crystal  case  theory  remark  result
bare β-Ga2O3(010)  C atom (bonded to 3 H and N; 2.6 Å above the adsorbate-free surface's top heavy atom; one of 5 alike) of intact adsorbed HfCp(NMe2)3, coverage 0.73 per nm²  r2SCAN+rVV10  the surface is metastable, as it has a lower form; partly dissociated, with a bond stretched by over 18%; a bond of the surface opens  shortest C–H bond length 1.08 Å; largest bonded C–H distance 1.09 Å; C-N bond distance 1.49 Å
amorphous SiO2 (OSiMe3: 2.1 nm⁻², OH: 2.1 nm⁻²)  surface C atom (bonded to 3 H, and to O of the adsorbate; 0.1 Å above the adsorbate-free surface's top heavy atom) beside reacted atomic O (turned into CH3O (with CH3 from the slab, on Si)), surface coverage 0.69 nm⁻²  r2SCAN+rVV10  one small patch, and a learned potential made the glass; the surface is metastable, as it has a lower form; other products may be lower  shortest C–H bond length 1.09 Å; largest bonded C–H distance 1.10 Å; d(C–O_ads) 1.42 Å
clean m-HfO2(001)  C atom (bonded to 3 H and Al; C-Al 1.95 Å) of intact adsorbed AlMe3, surface coverage 0.95 nm⁻²  r2SCAN+rVV10  the surface is metastable, as it has a lower form; at best metastable, as a reacted form is lower  shortest C–H bond length 1.09 Å; largest bonded C–H distance 1.10 Å; vertical distance above the highest heavy atom of the adsorbate-free surface 3.0 Å
bare (10-10) facet of hexagonal wurtzite ZnO  C atom (in CH3; bonded to 3 H, and to Zn of the surface) of the adsorbed product of the step InMe3 → InMe2* + Me*, surface coverage 0.75 nm⁻²  r2SCAN+rVV10  the product may have lower forms  shortest C–H bond length 1.09 Å; largest bonded C–H distance 1.10 Å; length of the C-Zn bond to the substrate 1.97 Å; vertical distance above the highest heavy atom of the adsorbate-free surface 2.1 Å
clean (001)-oriented C54 TiSi2 surface  C atom (bonded to 3 H and N; C-N 1.43 Å) of intact adsorbed W(NtBu)2(NMe2)2, surface coverage 0.64 nm⁻²  r2SCAN+rVV10  the thin slab distorts; the surface is metastable, as it has a lower form; partly dissociated, with a bond stretched by over 18%; a bond of the surface opens  shortest C–H bond length 1.10 Å; largest bonded C–H distance 1.13 Å; vertical distance above the highest heavy atom of the adsorbate-free surface 2.7 Å
clean Al(111)  C atom (bonded to 3 H and N; C-N 1.45 Å; one of 4 alike) of intact adsorbed Sn(NMe2)4, surface coverage 0.91 nm⁻²  r2SCAN+rVV10  partly dissociated, with a bond stretched by over 18%; at best metastable, as a reacted form is lower  shortest C–H bond length 1.09 Å; largest bonded C–H distance 1.10 Å; vertical distance above the highest heavy atom of the adsorbate-free surface 5.4 Å